MgVO3 (space group Cmcm), -1% uniaxial strain along [001] by PET-OMat-S+D3(BJ) (machine-learned potential) (remark: without LO-TO splitting) -> highest optical phonon frequency at Γ 966 cm^-1
orthorhombic In₂B₃P₅ (space group Imm2) by PBEsol (remark: without LO-TO splitting) -> highest optical phonon frequency at Γ 737 cm^-1
Cu3Sn (space group P63/mmc), -2% biaxial strain in the (0001) plane by PBEsol (remark: without LO-TO splitting) -> highest optical phonon frequency at Γ 222 cm^-1
tetragonal MgCu₂Ga (space group P4/mmm) by SevenNet-l3i5 (machine-learned potential) (remark: doubtful: it relaxed to a cell whose proportions differ from the given one's by over 8%; without LO-TO splitting) -> highest optical phonon frequency at Γ 293 cm^-1
tetragonal WMoGa (space group I4mm) by PET-OMat-S (machine-learned potential) (remark: without LO-TO splitting) -> highest optical phonon frequency at Γ 230 cm^-1
rhombohedral SnBi₂Se₂Te₂ (space group R3m) by GFN1-xTB (tight binding) (remark: without LO-TO splitting) -> highest optical phonon frequency at Γ 203 cm^-1
orthorhombic AgLaY (space group Cmcm) by PBEsol (remark: without LO-TO splitting) -> highest optical phonon frequency at Γ 153 cm^-1
orthorhombic Pb₅Se₄Te (space group Immm) by PBEsol (remark: without LO-TO splitting) -> highest optical phonon frequency at Γ 141 cm^-1
monoclinic Ag₂Fe₂TeS₃ (space group C2) by MACE-MPA-0 (machine-learned potential) (remark: not the ground state; without LO-TO splitting) -> highest optical phonon frequency at Γ 337 cm^-1
NiAs-type MgTe (space group P63/mmc), +1.5% biaxial strain in the (0001) plane, other dimensions held by r²SCAN (remark: without LO-TO splitting) -> highest optical phonon frequency at Γ 301 cm^-1
orthorhombic BeHg₃Se₂Te₂ (space group Cmm2) by PET-OMat-S (machine-learned potential) (remark: without LO-TO splitting) -> highest optical phonon frequency at Γ 441 cm^-1
rhombohedral ZnRhF₆ (space group R3̄) by PET-OMat-S (machine-learned potential) (remark: without LO-TO splitting) -> highest optical phonon frequency at Γ 578 cm^-1